Simulation summary

compound & case & theory & remark & E$_B$(F 1s) (adsorbate-free surface E$_{vac}$ = 0, calibrated to one experimental line) [eV] \\
\hline
pristine monoclinic HfO$_2$(001) & F atom (bonded to C; F-C 1.30 Å; one of 2 alike) of intact adsorbed hexafluorobutadiene, adsorbed at a surface density of 0.95 × 10¹⁴ per cm² & r2SCAN ΔSCF on r2SCAN+rVV10 geometries & its lab check passed, but had no case like this; the surface is metastable, as it has a lower form; at best metastable, as a reacted form is lower; a bond of the surface opens & 694.05 \\